{"formula": "Sb2SeTe2", "sg": "R3m", "xc": "vdW-DF-C09", "E_form [eV per atom]": -0.2}
{"formula": "trigonal ordered Mg0.25Hg0.75S", "sg": "P3m1", "xc": "MACE-MPA-0 (machine-learned potential)", "E_form [eV per atom]": -0.5}